Formula & System & Method & Remark & Interaction energy at a separation of 1.5 Å [eV] & Interaction energy at a separation of 1.6 Å [eV] & Interaction energy at a separation of 2 Å [eV] & Interaction energy at a separation of 2.2 Å [eV] & Interaction energy at a separation of 2.4 Å [eV] \\
\hline
Te–La pair (neutral atoms, isolated) & ΔE = E$_{pair}$ − ΣE_atom, lowest electronic state identified & scalar-relativistic CCSD(T) & not checked against measurements & 54.74 & 38.26 & 5.683 & -0.190 & -2.972 \\